{"formula": "LaNi₃Cu₂", "sg": "P6/mmm", "xc": "DFT-r2SCAN", "color coordinate L*": 81, "a* (CIELAB colour)": -1, "b*": 6, "C* value in CIELAB color space": 6}
{"formula": "Ti₃CoPt₂", "sg": "P4/mmm", "xc": "DFT-r2SCAN", "color coordinate L*": 77, "a* (CIELAB colour)": 4, "b*": 5, "C* value in CIELAB color space": 6}